{"formula": "monoclinic Li2H2SeO5", "sg": "P21", "case": "-2.4% uniaxial strain along [001]", "xc": "PBEsol", "longest distance from H to its first shell of neighbours [Å]": 0.996, "mean transverse strain [%]": 0.711}
{"formula": "TiFeH2", "sg": "Cmmm", "case": "-0.8% biaxial strain in the (001) plane", "xc": "PBE", "longest distance from H to its first shell of neighbours [Å]": 1.969, "strain normal to the (001) plane [%]": 0.789}
{"formula": "orthorhombic Mg4H7F", "sg": "Amm2", "case": "-0.5% uniaxial strain along [010]", "xc": "PBEsol", "longest distance from H to its first shell of neighbours [Å]": 1.964, "mean transverse strain [%]": 0.049}
{"formula": "Na2H2OSe", "sg": "Pm", "case": "at 8 GPa", "xc": "LDA", "longest distance from H to its first shell of neighbours [Å]": 1.504, "change in volume [%]": -19.08}